Calculated properties

PdTe₂Br₆ (space group P1̄)
functional: r2SCANh
theoretical energy gap: 1.64 eV

C₄H₁₂I₄N₂ (space group P1̄)
functional: TASK
remark: doubtful
electron band mass: 2.09 m₀

MnPd₃Cu₄ (space group Immm)
functional: r2SCAN
theoretical energy gap: 0.00 eV

MoNi₃ (space group R3̄m), keeping the MoPd₃ lattice
functional: HSEsol
theoretical energy gap: 0.00 eV